Computed values

(1 0 1) LaSc<sub>5</sub>Rh<sub>4</sub> surface (space group P4/mmm, tetragonal), film thickness 12.6 Å | PBEsol | surface energy: 1.86 J/m2
Y2Ni2Ga (space group Immm), Pt substituting for Ni, 1 in 12 | PBEsol | density of states within about 0.4 eV of the Fermi level: 0.766 states/eV per atom
(1 1 0) Co<sub>3</sub>PdNi<sub>2</sub> surface (space group P4/mmm, tetragonal), film thickness 5.3 Å | HSE06 (remark: doubtful: the cells may be in different spin or electronic states, so their differences needn't come from the stated change) | density of states within about 0.2 eV of the Fermi level: 0.224 states/eV per atom | largest spin moment on one atom: 2.425 μB
Sc<sub>4</sub>TiN<sub>4</sub> (space group I4/m, tetragonal) | PET-OMat-S (machine-learned potential) | formation energy: -1.72 eV/atom